r²SCAN gives NiV4B4 (141) (Immm, No. 71) an E_vac − E_F of 4.33 eV.

G0W0 with spin-orbit coupling predicts that SnHf4Pt3S16 (R-3m, No. 166) has a computed bandgap of 1.97 eV.

r²SCAN gives ThSb2O7 (100) (Imma, No. 74) a surface energy per unit area of 1.51 J/m^2.

HSE06 gives Li2ScMgSnSb (P3m1) a computed bandgap of 0.00 eV.

HSE06 predicts that zirconium(IV) molybdate (P-3m1, No. 164) has a computed bandgap of 4.62 eV.

r²SCAN gives hexagonal perovskite Nb4Ba5O15 a crystallographic density D_x of 6.24 g/cm3, a ΔE vs. competing phases of -42 meV/atom and an E_coh of 6.48 eV/atom.

HSE06 gives CaB3O5(OH) (Pna21) a computed bandgap of 7.55 eV.

r2SCAN+rVV10 gives As2TeS2 (C2, No. 5) a bulk modulus B_0 of 19 GPa.